compound; space group; system; theory; remark; result; expt.
Ba3TaTi2O9; P-3m1, No. 164; V_Ba (q = 0) defect (site 1 of 2), supercell size: 30 atoms, reference: pure elements; PBE; -; defect formation energy 3.57 eV; -
CsRb3Se6; Cm; -; MACE-MPA-0 (machine-learned potential); doubtful: it relaxed to a cell whose proportions differ from the given one's by over 8%; "shear modulus (Hill average) 6.42 GPa; Young's modulus (Hill average) 16.49 GPa; highest zone-centre vibration of the computed cell 232.8 cm⁻¹; energy of mixing from Rb2Se3 and Cs2Se3 in the Cmc21 structure 0.748 meV/atom; Poisson's ratio (Hill average) 0.285; longitudinal speed of sound in a polycrystal 2.360 km/s"; -
WHfS2Se2; P3m1, No. 156; S_Se (q = 0) defect (next to 3 W), supercell size: 24 atoms; LDA; -; density of states within about 0.4 eV of the Fermi level 0.200 states/eV per atom; -
wurtzite CdO(11-20); -; slab thickness = 3.6 Å; LDA; -; ionization energy 5.98 eV; -
ordered In0.5Ga0.5AlO3; R3, No. 146; V_Al (q = 0) defect (site 2 of 2), supercell size: 40 atoms; PBE; -; "net spin moment of the cell 3 μB; largest spin moment on one atom 0.457 μB"; -
Cd3SeTe2; Cm, No. 8; -; PBE; -; volume 34.0 Å³/atom; -
Ca3BN3(110); P4/mmm, No. 123; slab thickness = 12.5 Å; SevenNet-0+D3(BJ) (machine-learned potential); -; surface energy 0.77 J/m2; -
HfTi2N3; P-3m1, No. 164; -; LDA; -; density of states within about 0.2 eV of the Fermi level 0.341 states/eV per atom; -
LaScNb2O8; I-4, No. 82; -; PBE; -; volume 12.8 Å³/atom; -
ordered Sn0.5Si0.5O2; C222_1, No. 20; -; PBEsol; -; lowest optical phonon at the zone centre (negative if imaginary) 59.44 cm⁻¹; -
ordered Sn0.75Si0.25O2; P2/m, No. 10; -; PBE; -; energy of formation -1.76 eV/atom; -
MgCdZn2S4; Amm2; In substituting for Mg, 1 in 4; mBJ; -; "computed widest gap near the Fermi level 2.821 eV; computed gap between filled and empty levels 0.000 eV"; -
ordered Hf0.5Zr0.5SiO4; I-4m2, No. 119; B_Si defect (site 2 of 2), x_B = 25%; RPBE; -; "net spin moment of the cell 1 μB; largest spin moment on one atom 0.136 μB"; -
chalcopyrite MgSiN2; I-42d; (110) surface, 4.9 Å film; HSE06@PBE; -; ionization energy 5.93 eV; -
α-quartz SiO2(0001); P3_121, No. 152; slab thickness = 5.5 Å; PBE; -; computed band gap 3.58 eV; bulk SiO2 (quartz, P3121): band gap 9.3 eV (single crystal, 298 K, indirect)
ordered Ta0.5Nb0.5As0.5P0.5; Imm2, No. 44; -; PET-MAD-S 1.6 (machine-learned potential); -; bulk modulus 163 GPa; -
Na3WMo2O6(100); C2/m, No. 12; slab thickness = 5.1 Å; r²SCAN+D3(BJ)-ATM; -; work function 2.04 eV; -
Ca12Bi2PSb3O3; Fmm2, No. 42; -; PBE; doubtful: it includes the strain energy of another functional's geometry; energy of formation -1.58 eV/atom; -
cubic CoSe2(001); Pa-3, No. 205; slab thickness = 8.8 Å; PET-OMat-S (machine-learned potential); -; surface energy 0.32 J/m2; -
CoPt2Cu(110); Pmmm, No. 47; slab thickness = 4.3 Å; revPBE; -; "density of states within about 0.2 eV of the Fermi level 1.062 states/eV per atom; largest spin moment on one atom 2.094 μB"; -
ordered Ga0.4Al0.6P0.8As0.2(11-20); R3m, No. 160; slab thickness = 5.9 Å; PBE; -; computed band gap 0.46 eV; -
TiNbSi4(010); P2_1/m, No. 11; slab thickness = 3.6 Å; r²SCAN+rVV10; doubtful: it includes the strain energy of another functional's geometry; surface energy 1.91 J/m2; -
2H-LaBr2; -; ultrathin sheet, 4-layer-thick film; PBE+D3(BJ); -; density of states within about 0.2 eV of the Fermi level 1.446 states/eV per atom; -
InGaAlAs3(11-20); P3m1, No. 156; slab thickness = 6.2 Å; PBEsol; -; "mean distance to the nearest neighbour 2.481 Å; distance between the film's outermost nuclei 4.857 Å; shortest distance between two atoms 2.437 Å"; -